{"compound": "RuAu3P3", "space_group": "#2", "method": "r2SCAN+rVV10", "density ρ [g/cm³]": 11.41, "formation energy ΔEcp relative to the most competing phases [meV per atom]": 100, "cohesive energy per atom [eV atom⁻¹]": 4.36, "density of states at the Fermi level [per eV per atom]": 0.17}
{"compound": "YAlO3 perovskite", "method": "r²SCAN", "shear modulus [GPa]": 125, "Young's modulus E [GPa]": 314}
{"compound": "MgAl2SiO6", "space_group": "#62", "method": "r²SCAN", "net magnetization [μB/atom]": 0.00}
{"compound": "Nb2Co3As6", "space_group": "#12", "method": "r2SCAN+rVV10", "net magnetization [μB/atom]": 0.00}
{"compound": "Ti3Mn3GeSi2", "space_group": "#189", "method": "r²SCAN", "average volume per atom [Å^3/atom]": 14.7}
{"compound": "Mn2CoPd", "space_group": "#225", "method": "r²SCAN", "largest local moment [Bohr magnetons]": 3.70, "μ0M [T]": 2.01, "magnitude of the spin polarization at the Fermi level [%]": 2, "energy by which FM order is favored over the best competing order [meV per magnetic atom]": 87}
{"compound": "LaAlSiS5", "space_group": "#14", "method": "r2SCAN+rVV10", "average volume per atom [Å^3/atom]": 21.5}
{"compound": "LiZn2FeS4", "space_group": "#26", "method": "r²SCAN", "net magnetization [μB/atom]": 0.00}
{"compound": "Hf2Nb2Fe7Rh", "space_group": "R3m", "method": "r²SCAN", "net magnetization [μB/atom]": 0.00}
{"compound": "CaHg2F6", "space_group": "#162", "method": "r²SCAN", "density ρ [g/cm³]": 6.46, "formation energy ΔEcp relative to the most competing phases [meV per atom]": 83, "cohesive energy per atom [eV atom⁻¹]": 3.33}
{"compound": "CuAsSe2", "space_group": "#156", "method": "r2SCAN+rVV10", "heat of formation [eV atom⁻¹]": -0.10, "experiment": "CuAsSe2 (phase not stated): formation enthalpy -73.8 kJ/mol, or -0.191 eV/atom (298 K, EMF)"}
{"compound": "Ba2LaRuNb4O15", "space_group": "#127", "system": "(1 0 1) surface", "method": "r²SCAN", "surface energy γ [J/m²]": 1.10}